Simulation summary

| Crystal | Symmetry | Case | Theory | Remark | Surface energy [J/m²] |
|---|---|---|---|---|---|
| YNi4GaAl2 | R-3m | (10-10) surface, 5.8 Å film | r2SCAN+rVV10 | - | 2.09 |
| ScHf<sub>4</sub>Zn<sub>5</sub> | P4/mmm | (101) surface plane, 9.6 Å film | DFT (r2SCAN) | - | 2.02 |
| Fe<sub>2</sub>CoB<sub>2</sub> | P4/mbm | (101) surface plane, 7.6 Å film | hybrid DFT (HSE06) | doubtful: it includes the strain energy of another functional's geometry | 3.00 |
| Rb<sub>2</sub>TiCl<sub>4</sub>Br<sub>2</sub> | I4/mmm | (100) surface plane, 10.7 Å film | SevenNet-0+D3(BJ) (machine-learned potential) | - | 0.18 |
| NiNbO<sub>4</sub> | C2/m | (001) surface plane, 12.2 Å film | SevenNet-0 (machine-learned potential) | - | 0.66 |
| Cd<sub>3</sub>Hg<sub>2</sub>Te<sub>5</sub> | Imm2 | (100) surface plane, 6.9 Å film | DFT-PBEsol | - | 0.25 |
| NbCo<sub>2</sub>Ni | R-3m | (0001) surface plane, 12.3 Å film | SevenNet-l3i5 (machine-learned potential) | - | 1.87 |
| Co<sub>3</sub>NiCu<sub>3</sub> | Imm2 | (010) surface plane, 3.5 Å film | PET-OMat-S (machine-learned potential) | - | 2.09 |